gaseous IrCp
functional: ωB97M-V//ωB97X-D3(BJ)
GS spin multiplicity: 3

gaseous Ga(vinyl)2⁻, anion of: divinylgallium
functional: ωB97M-V//ωB97X-D3(BJ)
GS spin multiplicity: 1

gaseous TiH2, name: titanium dihydride
functional: ωB97M-V//ωB97X-D3(BJ)
GS spin multiplicity: 3

gaseous Mo(CO)3(CNMe), name: tricarbonyl(methyl isocyanide)molybdenum
functional: ωB97M-V//ωB97X-D3(BJ)
GS spin multiplicity: 1

gaseous InMe(OSiMe3)⁻, anion of: methyl(trimethylsiloxo)indium
functional: ωB97M-V//ωB97X-D3(BJ)
GS spin multiplicity: 1

gaseous CH3
functional: ωB97M-V//PBE0-D3(BJ)
multiplicity of the most stable spin state: 2

gaseous HfCl2I⁻, anion of: dichloroiodohafnium
functional: ωB97M-V//ωB97X-D3(BJ)
GS spin multiplicity: 1

gaseous ZrHCl2⁻, anion of: dichlorohydridozirconium
functional: ωB97M-V//ωB97X-D3(BJ)
remark: a ground state's spin is unsure
GS spin multiplicity: 3

gaseous MoCl4(PMe3)2
functional: ωB97M-V//PBE0-D3(BJ)
multiplicity of the most stable spin state: 3

gaseous C2H3⁻, anion of: vinyl radical
functional: ωB97M-V//ωB97X-D3(BJ)
GS spin multiplicity: 1

gaseous HfCl2(NMe2)⁻, anion of: dichloro(dimethylamido)hafnium
functional: ωB97M-V//ωB97X-D3(BJ)
GS spin multiplicity: 1

gaseous Pt(C5Me5)2
functional: ωB97M-V//PBE0-D3(BJ)
multiplicity of the most stable spin state: 1

gaseous WHF4
functional: ωB97M-V//PBE0-D3(BJ)
multiplicity of the most stable spin state: 2

gaseous hfac⁺, rearranged, cation of: the neutral radical of the hexafluoroacetylacetonato ligand
functional: ωB97M-V//ωB97X-D3(BJ)
remark: the ion is at best metastable
GS spin multiplicity: 1

gaseous AuBr
functional: ωB97M-V//PBE0-D3(BJ)
multiplicity of the most stable spin state: 1

gaseous MoO(NH2)2⁻, anion of: diamidooxomolybdenum
functional: ωB97M-V//ωB97X-D3(BJ)
GS spin multiplicity: 2